At the HSE06 on r2SCAN geometries level, a Ga atom (bonded to 4 O; to 5 O without the defect; 2.73 Å from the defect) at interstitial H (charge -1; as H on metal; nearest metals In at 1.7 Å, Zn at 2.5 Å, Ga at 2.7 Å, Ga at 2.7 Å and Ga at 3.6 Å) in amorphous InGaZnO4 (cooled at 3 K/ps) (remark: such values missed their lab check; a learned potential made the glass; usually not the lowest form at this charge; includes a lasting rearrangement of the glass; the sign means little, as η is near 1) shows a gallium-71 quadrupolar coupling C_Q of -11.8 MHz.

At the LDA on r2SCAN+rVV10 geometries level, La_Al substitutional defect at the 180° DW on (11-20) in wz-AlN (the armchair inversion boundary, charge 0, one defect per 107 Å² of wall) (remark: not checked against measurements; a deeper place may be missing) shows an Eb to the domain wall (positive if attractive) of 0.043 eV.

According to r2SCAN+rVV10//rev-vdW-DF2, the reaction Mo(N(CH3)2)(NH)* → Mo(N(CH3)2)N* + H* on Mo/N-terminated β-Mo2N(001) (remark: this method puts whole depositions too far uphill) has a reaction energy at infinite separation of the adsorbed species of 0.18 eV.

At the ωB97M-V//ωB97X-D3(BJ) level, the gas-phase ion-pair formation e⁻ + PCl2(NHtBu) → PCl(NHtBu)⁺ + Cl⁻ + e⁻ (remark: not checked against measurements) shows a 0 K thermochemical threshold energy of 6.43 eV.